Calculated properties

WC run on Mg3Sn in Pm-3m, neutral Mg-on-Sn antisite, 32-atom cell, Sn-rich (remark: doubtful) finished: formation energy = 1.00 eV
GGA-PBEsol run on SmY in P-6m2, neutral Y vacancy (site 1 of 2), 32-atom cell, Sm-rich finished: formation energy = 1.82 eV
GGA-PBEsol run on VNiSi in F-43m, #216, point defect Ni_Si^{0}, 24-atom cell, from the pure elements finished: formation energy = 0.92 eV
GGA-PBEsol run on luzonite-type AlGa3As4, point defect H_i^{0}, 64-atom cell, from the pure elements (remark: doubtful) finished: formation energy = 1.53 eV
GGA-PBEsol run on CsCl-type MnPd, point defect Vac_Mn^{0}, 32-atom cell, Mn-rich finished: formation energy = 0.89 eV
revPBE+D3(BJ) run on Al4PAs2Sb in Pmm2, #25, point defect Vac_P^{0}, 32-atom cell, from the pure elements (remark: doubtful: it includes the strain energy of another functional's geometry) finished: formation energy = 4.38 eV
GGA-PBE run on MoSiC2 in R3m, #160, point defect Vac_Si^{0}, 28-atom cell, from the pure elements finished: formation energy = 3.47 eV
MACE-MPA-0+D3(BJ) (machine-learned potential) run on LaAlO3 in I4/mcm, neutral Al-on-La antisite, 40-atom cell, from the pure elements finished: formation energy = 5.60 eV
MACE-MPA-0 (machine-learned potential) run on wurtzite GaP in P63mc, neutral Ga vacancy, 36-atom cell, Ga-rich finished: formation energy = 2.71 eV
SevenNet-l3i5 (machine-learned potential) run on YSc2N3 in C2/m, #12, point defect Vac_Sc^{0} (site 1 of 3), 24-atom cell, from the pure elements finished: formation energy = 9.10 eV
LDA run on MoSeTe in P-6m2, #187, point defect Se_Te^{0}, 24-atom cell, from the pure elements finished: formation energy = -0.80 eV
GGA-PBEsol run on FePtNi6 in P4/mmm, neutral Ni vacancy (next to 8 Ni and 4 Pt), 32-atom cell, from the pure elements finished: formation energy = 1.45 eV
r2SCAN+D3(BJ) run on Hf3SSe5 in P3m1, #156, point defect S_Se^{0} (site 3 of 5), 36-atom cell, from the pure elements finished: formation energy = -0.50 eV
LDA run on wolframite-type scandium tantalate, point defect Vac_O^{0} (next to 2 Sc and 1 Ta), 24-atom cell, from the pure elements (remark: doubtful: it includes the strain energy of another functional's geometry) finished: formation energy = 7.60 eV
SevenNet-l3i5 (machine-learned potential) run on lanthanum yttrium oxide (LaYO3) in P3m1, #156, point defect Vac_O^{0} (4-fold site), 30-atom cell, from the pure elements finished: formation energy = 6.52 eV
PET-MAD-S 1.6 (machine-learned potential) run on In4PAs2Sb in R3m, #160, point defect Vac_P^{0}, 32-atom cell, from the pure elements finished: formation energy = 2.69 eV